TiVGe4 (#22) | DFT (PBEsol) | DOS near E_F (about ±0.2 eV): 0.445 states/eV per atom
Tl2NiPbTe4 (#121) | DFT (PBEsol) | mass per unit volume: 8.745 g/cm^3 | average nearest-neighbor distance: 2.734 Å | a: 8.294 Å | cell parameter along the c axis: 6.543 Å | avg. NN distance at the Pb site (4 neighbors): 3.177 Å
ordered Ga0.5Al0.5Sb (#115) | DFT (PBEsol) | isotropic shear modulus μ (Hill approximation): 30.09 GPa | aggregate Young's modulus Y (VRH): 75.92 GPa | second-order elastic constant C11: 98.86 GPa | second-order elastic constant C12: 21.66 GPa | second-order elastic constant C13: 39.03 GPa
sodium antimonate (#127) | r2SCAN meta-GGA | mass per unit volume: 5.564 g/cm^3 | average nearest-neighbor distance: 2.063 Å | a: 5.402 Å | cell parameter along the c axis: 3.943 Å | shortest interatomic distance involving Na: 2.432 Å; vs expt.: NaSbO3 (R-3): density 4.8 g/cm³ (powder, commercial grade, about 95% pure)